OH-terminated α-cristobalite SiO₂(101) with 4.9 single Si-OH groups per nm², band of the O-H stretch of weakly hydrogen-bonded OH bonded to Hf and Si (one mode per cell) at the reacting site after the step O-HfBr3* + NH3 → O-HfBr2(NH2)* + HBr (earlier: HfBr4 binds at O-H and loses Br as HBr), cell covering 1.6 square nanometres; DFT-PBEsol (remark: such values missed their lab check in r2SCAN+rVV10; another conformer than in r2SCAN+rVV10; the product may have lower forms); harmonic wavenumber 3494 cm-1